First-principles data

According to PBEsol ΔSCF on r2SCAN geometries, the O–Be complex (O$_{C}$–Be$_{C}$) in C in No. 227 (charge 0, atom: C with 3 C at 1.51 to 1.52 Å and 1 Be at 1.63 Å, 1.6 Å from the defect) (remark: such values missed their lab check; one k-point can split like atoms by about 0.3 eV) has a C 1s core-level binding energy shift from the defect-free crystal of -2.46 eV.

At the r2SCAN meta-GGA level, an In atom (bonded to 5 O; 3.08 Å from the defect) at interstitial H (charge -1; as a hydroxyl; nearest metals Ga at 2.3 Å, In at 2.7 Å, In at 2.8 Å, In at 2.9 Å and In at 3.1 Å) in amorphous InGaO_x (In/Ga = 3/1) (remark: not checked against measurements; a learned potential made the glass; metals trap two of the electrons, and in HSE06 such forms are almost never as stable as charge +1; includes a lasting rearrangement of the glass; without the cell's charged background, about 0.2 eV higher per unit of positive charge; with the core hole its sign may differ) shows an initial-state contribution to the In 1s binding energy shift from the average over In atoms in the defect-free film of -0.12 eV and an initial-state In 1s core-level binding energy shift relative to the same atom in the defect-free structure of 0.15 eV.

At the r2SCAN on HSE06 geometries level, Sc incorporated on the Ti sublattice (Sc$_{Ti}$) in anatase TiO$_{2}$ (charge 0, spin 1/2, about C2v symmetry, nucleus: Ti with 6 O at 1.83 to 2.09 Å, 2.09 Å from the atom with the most spin, mean of 2 alike) (remark: a lower, rearranged state exists; in a test radical the isotropic part was over 25% off the all-electron value) shows an isotropic hyperfine parameter a for ⁴⁷Ti of 4.34 MHz and a dipolar hyperfine constant T for ⁴⁷Ti (A∥ = a$_{iso}$ + 2T) of -0.21 MHz.

According to HSE06 hybrid DFT, Al on Hf's site next to a vacancy of O in HfO2 in Pca21 (charge 0, spin 1/2, on the O site with 4 Hf at a mean 2.18 Å, about C1 symmetry, nucleus: O with 3 Hf at 2.04 to 2.15 Å, 5.09 Å from the atom with the most spin) (remark: the electron may be partly the host's own) has a spin-up minus spin-down p occupation in the atom's PAW sphere of 0.007 electrons.